r²SCAN predicts that Al0.9Ga0.1O1.5 on an InGaP2 substrate (remark: a learned potential made the glass; this method failed its lab check) has a dielectric film density of 3.172 g cm⁻³ and a high-frequency dielectric constant of the insulator of 2.747. r²SCAN predicts that Ca0.8Ge0.2O1.2 on a SiGe substrate (remark: a learned potential made the glass; this method failed its lab check) has a dielectric film density of 3.182 g cm⁻³ and a high-frequency dielectric constant of the insulator of 3.059. r²SCAN gives amorphous Ti1O1.71N0.19 on InGaAs2 (remark: a learned potential made the glass; this method failed its lab check) a dielectric film density of 3.338 g cm⁻³ and a high-frequency dielectric constant of the insulator of 4.990. r²SCAN predicts that amorphous TiO2 on monolayer WSe2 (remark: a learned potential made the glass; this method failed its lab check) has a dielectric film density of 3.211 g cm⁻³ and a high-frequency dielectric constant of the insulator of 4.547. r²SCAN gives Ti0.7Ga0.3O1.85 on a 4H-SiC substrate (remark: a learned potential made the glass) a dielectric film density of 3.751 g cm⁻³ and a high-frequency dielectric constant of the insulator of 4.312. r²SCAN predicts that AlO0.6N0.6 on a single-layer MoS2 substrate (remark: a learned potential made the glass; this method failed its lab check) has a dielectric film density of 3.007 g cm⁻³ and a high-frequency dielectric constant of the insulator of 3.534. r²SCAN gives Sc0.7Si0.3O1.65 on a Si substrate (remark: a learned potential made the glass; this method failed its lab check) a dielectric film density of 3.206 g cm⁻³ and a high-frequency dielectric constant of the insulator of 3.405. r²SCAN gives Al0.9Ta0.1O1.6 on an InAs substrate (remark: a learned potential made the glass; this method failed its lab check) a dielectric film density of 3.754 g cm⁻³ and a high-frequency dielectric constant of the insulator of 2.881. r²SCAN gives Sr0.8Si0.2O1.2 on a single-layer MoS2 substrate (remark: a learned potential made the glass; this method failed its lab check) a dielectric film density of 4.058 g cm⁻³ and a high-frequency dielectric constant of the insulator of 2.974. r²SCAN gives amorphous Al0.9Sc0.1O1.5 on 4H-SiC (remark: a learned potential made the glass) a dielectric film density of 3.151 g cm⁻³ and a high-frequency dielectric constant of the insulator of 2.894. r²SCAN gives amorphous Al0.6Sc0.4O1.29N0.14 on monolayer WS2 (remark: a learned potential made the glass; this method failed its lab check) a dielectric film density of 3.265 g cm⁻³ and a high-frequency dielectric constant of the insulator of 3.489. r²SCAN gives Sr0.8Ta0.2O1.11N0.12 on a Si substrate (remark: a learned potential made the glass; this method failed its lab check) a dielectric film density of 4.996 g cm⁻³ and a high-frequency dielectric constant of the insulator of 3.357.